DFT results

AgNiP in P4/nmm | DFT-PBEsol | volume per atom: 14 Å³/atom
ordered Mo0.5W0.5Se2 in P-6m2, no. 187 | PET-OMAD-S+D3(BJ) (machine-learned potential) | volume per atom: 19 Å³/atom